DFT results

a-InGaZnO4 (low density, 5.24 g/cc), O atom (bonded to 2 Ga and 1 Zn at 1.83 to 2.06 Å), no defects, quench #4 by LAK on r²SCAN geometries (remark: such values missed their lab check; a learned potential made the glass) => quadrupole coupling C_Q of ¹⁷O 4.14 MHz
dried non-crystalline SiO2 with strained, surface-exposed Si and free OH at an areal density of 1.4 nm⁻², O atom (in C3H6O; bonded to C, and to Si of the surface) of reacted acetone (inserted into a surface Si-O bond), coverage = 0.69/nm2 by r²SCAN ΔSCF on r²SCAN+rVV10 geometries (remark: not checked against measurements; one small patch, and a learned potential made the glass; the surface is metastable, as it has a lower form; other products may be lower) => core-level O 1s binding-energy shift (relative to O bonded to C in gaseous acetone) 0.15 eV, initial-state part of the O 1s shift (relative to O bonded to C in gaseous acetone) 1.29 eV, final-state (screening) part of the O 1s shift (relative to O bonded to C in gaseous acetone) -1.14 eV
splitting of chemisorbed Ru(C2H4) into a ruthenium adatom and adsorbed C2H4 on Ru(10-15) by RPBE//rev-vdW-DF2 (remark: this method puts whole depositions too far uphill) => reaction energy (each species adsorbed separately) -0.06 eV
H-covered GaP(001)-2×2, reaction InCl(g) → InCl* (adsorption of a growth species), one H on each dimer, 1.18 nm² cell by HSE06-D3(BJ)//r²SCAN+rVV10 (remark: its k-points omit Γ, so the gap may be too wide) => calculated gap of the thin slab with its surface states (before adsorption) 2.46 eV, highest occupied level of the slab (before adsorption, relative to vacuum) -5.35 eV, lowest unoccupied level of the slab (before adsorption, relative to vacuum) -2.90 eV, calculated gap of the thin slab with its surface states (with the molecule adsorbed) 2.42 eV, highest occupied level of the slab (with the molecule adsorbed, relative to vacuum) -5.27 eV, lowest unoccupied level of the slab (with the molecule adsorbed, relative to vacuum) -2.85 eV
bare monoclinic HfO2(-111), Si atom (in H6NSi2; bonded to 3 H and N; one of 2 alike) of reacted trisilylamine (split into SiH3 (on O) and H6NSi2 (on Hf)), coverage 0.76 per nm² by r²SCAN on r²SCAN+rVV10 geometries (remark: other products may be lower) => Bader charge of Si (ground state) 2.77 e, Bader charge of Si (with the core hole, counting its charge) 2.12 e, adsorbate's gain of Bader electrons with the core hole (which overstates the charge transfer) 0.22